Computed values

At the r2SCAN ΔSCF level, an O atom (of a hydroxyl; neighbours Ga at 1.88 Å (which has 4 O), In at 2.14 Å (5 O); H at 1.002 Å; 1.0 Å from the defect) at interstitial H (charge -1; as a hydroxyl; nearest metals Ga at 2.4 Å, Zn at 2.7 Å, In at 2.7 Å, In at 2.9 Å and Ga at 2.9 Å) in amorphous InGaZnO4 of low density (4.75 g/cm³) (remark: a learned potential made the glass; it may ionize in a larger cell; metals trap two of the electrons, and in HSE06 such forms are almost never as stable as charge +1; without the cell's charged background, about 0.2 eV higher per unit of positive charge) shows an O 1s BE shift vs. mean O BE of the defect-free film of 0.67 eV.